Computed values

- ordered RbCaP₀.₅As₀.₅ (No. 99): HSE density 2.891 g/cm³, mean NN distance 3.105 Å, unit-cell edge length a 5.106 Å, cell length c 7.865 Å, average distance from the Rb site to the atoms in its nearest-neighbour shell 3.479 Å
- MgPt₃Se₈ (No. 166): rVV10 (remark: without LO-TO splitting) highest optical phonon frequency at Γ 246 1/cm